First-principles data

anatase titanium(IV) oxide, point defect Si_Ti, growth conditions giving the lowest defect formation energy; r²SCAN with HSE06 band edges; formation energy with Fermi level in mid gap: 1.05 eV
Sr3AlSb3 (Cmce); r²SCAN + SOC (remark: The undoped crystal's own electrons and holes change the coefficient by 10 μV/K or more up to 10¹⁹ per cm³ at 900 K, and the second set's often at heavier doping and lower temperature too. Those values hang on the gap, and on giving electrons and holes the same relaxation time. r2SCAN usually makes a gap too narrow. HSE06 gives these bands a gap of 0.83 eV); undoped Seebeck coefficient (a, 300 K): -140 μV/K; undoped Seebeck coefficient (a, 600 K): -4 μV/K; undoped Seebeck coefficient (a, 900 K): 18 μV/K
Li4Zn2F9 (P-3c1); HSE; sizes of the largest moments within atomic spheres (Zn): 0.14 μB; sizes of the largest moments within atomic spheres (F): 0.11 μB
HoTaO4 (C2/c), W on Ta's site; r²SCAN with HSE06 band edges (remark: further charges may be stable); zero phonon line (hole capture at charge 0): 3.99 eV; relaxation energy (hole capture at charge 0): 0.95 eV; mean phonon energy (hole capture at charge 0): 83 meV; lower bound on the Huang Rhys factor (hole capture at charge 0): 11.5; classical barrier to nonradiative capture (hole capture at charge 0): 2.41 eV; emission peak if radiative (hole capture at charge 0): 3.03 eV
Cu2ZnSiSe2S2 (C2); GW (G0W0@r²SCAN); calculated band gap: 2.1 eV
Ag2CuTeSe4 (I-4); r²SCAN+rVV10; elastic constant (C13): 51.9 GPa; elastic constant (C33): 59.3 GPa; elastic constant (C66): 10.2 GPa
Sr3Ir7Zn2 (R-3m); r²SCAN; universal anisotropy index: 0.41
ordered Cd0.75Zn0.25O (Pmn2_1), point defect Va_O, crystallographic site 4b, atomic coordinates (0.23, 0.68, 0.6); r²SCAN with HSE06 band edges (remark: further charges may be stable); transition level above valence band (+2/+1): 1.26 eV; transition level below conduction band (+2/+1): 0.05 eV; transition level above valence band (+1/0): 1.27 eV; transition level below conduction band (+1/0): 0.03 eV
TaRuRhIr (Pmmm); r²SCAN; quadrupole coupling size (Ir): 52.4 MHz; highest NQR line (Ir): 27.0 MHz
Ti2Pt2In (P4_2/mnm); r²SCAN; field gradient Vzz (Pt): -11.6 ×10²¹ V/m²; field gradient's asymmetry (Pt): 0.14
AgScSe2 (P2_12_12_1); r²SCAN; electron Frohlich coupling: 1.64; electron polaron binding: 50 meV; electron polaron mass: 2.2 m_e
Hf2V3Mn (R-3m); r²SCAN + SOC; magnetic anisotropy constant: -9.37 MJ/m³; magnetic anisotropy energy: -1.4 meV per magnetic atom